Simulation summary

transition-state theory on optB88-vdW//r2SCAN+rVV10 (no better than guessing on published processes) gives the initial uptake of tricarbonyl(trimethylenemethane)ruthenium after the inhibitor 1,3-dimethylimidazol-2-ylidene (100 Pa; a layer with a one-molecule gap in each cell wherever it stays, which leaves SiO2 with none) on clean ruthenium (0001) versus OH-terminated amorphous SiO2 (4.1 OH/nm²) (precursor at 10 Pa) (remark: r2SCAN+rVV10 missed its lab check on sticking probabilities; first steps on ideal surfaces, not a film's selectivity; one patch of a glass that a learned potential made; the reference surface relaxed to a lower form; the slab has a lower form; this approach missed its lab check on selectivity; uptake on Ru(0001) is rough; uptake on SiO2 may be too high) a log10 uptake rate on Ru(0001) minus log10 uptake rate on SiO2 at 150 °C of -3.0.